Computed values

[r²SCAN] non-crystalline In-Ga oxide of metal composition In:Ga = 1:2, Ga atom (bonded to 4 O; 3.55 Å from the defect) at an O vacancy (charge 0; the missing O was bonded to 3 Ga; nearest metals Ga at 1.5 Å, In at 2.2 Å, Ga at 2.8 Å, Ga at 2.9 Å and Ga at 3.4 Å) (remark: not checked against measurements; a learned potential made the glass; with the core hole its sign may differ): Ga 1s XPS binding energy shift (initial-state approximation) referenced to the mean of all Ga sites in the defect-free film = 0.16 eV, Ga 1s binding energy shift without final-state effects, relative to the same atom in the absence of the defect = 0.02 eV
[r²SCAN] amorphous multicomponent oxide with In, Ga and Zn cations in a mole ratio of 1:2:1, Ga atom (bonded to 4 O; 3.61 Å from the defect) at an O vacancy holding one H (charge +1; as H on metal; the missing O was bonded to 1 In and 2 Ga; nearest metals Ga at 1.8 Å, Ga at 2.2 Å, In at 3.3 Å, In at 3.4 Å and Ga at 3.5 Å) (remark: not checked against measurements; a learned potential made the glass; without the cell's charged background, about 0.2 eV higher per unit of positive charge; with the core hole its sign may differ): Ga 1s XPS binding energy shift (initial-state approximation) referenced to the mean of all Ga sites in the defect-free film = 0.62 eV, Ga 1s binding energy shift without final-state effects, relative to the same atom in the absence of the defect = 0.41 eV
[r²SCAN] amorphous Ga2O3, Ga atom (bonded to 6 O; to 5 O without the defect; 3.98 Å from the defect) at an O vacancy with one H 2.3 Å away (charge -1; as H on metal; the missing O was bonded to 3 Ga; the metals nearest to the vacant site are Ga at 1.0 Å, Ga at 1.7 Å, Ga at 3.0 Å, Ga at 3.5 Å and Ga at 3.6 Å) (remark: not checked against measurements; a learned potential made the glass; metals trap two of the electrons; includes a lasting rearrangement of the glass; without the cell's charged background, about 0.2 eV higher per unit of positive charge; with the core hole its sign may differ): Ga 1s XPS binding energy shift (initial-state approximation) referenced to the mean of all Ga sites in the defect-free film = -0.99 eV, Ga 1s binding energy shift without final-state effects, relative to the same atom in the absence of the defect = -0.79 eV
[r²SCAN] amorphous In-Ga-Zn oxide (In:Ga:Zn = 1:4:1), Ga atom (bonded to 4 O; 3.58 Å from the defect) at an O vacancy holding one H (charge +1; as H on metal; the missing O was bonded to 3 Ga; nearest metals Ga at 1.7 Å, Ga at 1.9 Å, Ga at 2.4 Å, Ga at 3.6 Å and Ga at 3.8 Å) (remark: not checked against measurements; a learned potential made the glass; without the cell's charged background, about 0.2 eV higher per unit of positive charge; with the core hole its sign may differ): Ga 1s XPS binding energy shift (initial-state approximation) referenced to the mean of all Ga sites in the defect-free film = 0.20 eV, Ga 1s binding energy shift without final-state effects, relative to the same atom in the absence of the defect = 0.28 eV
[r²SCAN] amorphous Ga-Zn oxide (Ga:Zn = 2:1), Ga atom (bonded to 4 O; 3.89 Å from the defect) at interstitial H (charge -1; as a hydroxyl; nearest metals Ga at 2.3 Å, Zn at 2.4 Å, Ga at 2.5 Å, Ga at 2.5 Å and Zn at 2.7 Å) (remark: not checked against measurements; a learned potential made the glass; metals trap two of the electrons; includes a lasting rearrangement of the glass; without the cell's charged background, about 0.2 eV higher per unit of positive charge; with the core hole its sign may differ): Ga 1s XPS binding energy shift (initial-state approximation) referenced to the mean of all Ga sites in the defect-free film = 0.35 eV, Ga 1s binding energy shift without final-state effects, relative to the same atom in the absence of the defect = 0.27 eV
[r²SCAN] non-crystalline Ga-Zn oxide of metal composition Ga:Zn = 1:1, Ga atom (bonded to 4 O; 3.44 Å from the defect) at an O vacancy (charge 0; the missing O was bonded to 2 Ga and 1 Zn; nearest metals Zn at 1.4 Å, Ga at 1.7 Å, Ga at 3.0 Å, Ga at 3.1 Å and Ga at 3.4 Å) (remark: not checked against measurements; a learned potential made the glass; with the core hole its sign may differ): Ga 1s XPS binding energy shift (initial-state approximation) referenced to the mean of all Ga sites in the defect-free film = 0.37 eV, Ga 1s binding energy shift without final-state effects, relative to the same atom in the absence of the defect = 0.15 eV
[r²SCAN] amorphous Ga-Zn oxide (Ga:Zn = 5:1), Ga atom (bonded to 5 O; 3.54 Å from the defect) at an O vacancy holding one H (charge +1; as H on metal; the missing O was bonded to 3 Ga; nearest metals Ga at 1.6 Å, Ga at 2.0 Å, Ga at 3.0 Å, Ga at 3.1 Å and Zn at 3.3 Å) (remark: not checked against measurements; a learned potential made the glass; includes a lasting rearrangement of the glass; without the cell's charged background, about 0.2 eV higher per unit of positive charge; with the core hole its sign may differ): Ga 1s XPS binding energy shift (initial-state approximation) referenced to the mean of all Ga sites in the defect-free film = -0.36 eV, Ga 1s binding energy shift without final-state effects, relative to the same atom in the absence of the defect = -0.31 eV
[r²SCAN] non-crystalline Ga-Zn oxide of metal composition Ga:Zn = 1:2, Ga atom (bonded to 4 O; 3.37 Å from the defect) at interstitial H (charge -1; as a hydroxyl; nearest metals Zn at 2.5 Å, Zn at 2.6 Å, Ga at 2.7 Å, Zn at 2.7 Å and Ga at 2.7 Å) (remark: not checked against measurements; a learned potential made the glass; metals trap two of the electrons, and in HSE06 such forms are almost never as stable as charge +1; includes a lasting rearrangement of the glass; without the cell's charged background, about 0.2 eV higher per unit of positive charge; with the core hole its sign may differ): Ga 1s XPS binding energy shift (initial-state approximation) referenced to the mean of all Ga sites in the defect-free film = 0.19 eV, Ga 1s binding energy shift without final-state effects, relative to the same atom in the absence of the defect = -0.38 eV
[r²SCAN] non-crystalline In-Ga oxide of metal composition In:Ga = 1:1, Ga atom (bonded to 4 O; to 5 O without the defect; 2.29 Å from the defect) at an O vacancy (charge +2; the missing O was bonded to 1 In and 3 Ga; nearest metals Ga at 2.2 Å, Ga at 2.3 Å, Ga at 2.3 Å, In at 2.7 Å and Ga at 3.0 Å) (remark: not checked against measurements; a learned potential made the glass; without the cell's charged background, about 0.2 eV higher per unit of positive charge; with the core hole its sign may differ): Ga 1s XPS binding energy shift (initial-state approximation) referenced to the mean of all Ga sites in the defect-free film = 0.59 eV, Ga 1s binding energy shift without final-state effects, relative to the same atom in the absence of the defect = 0.49 eV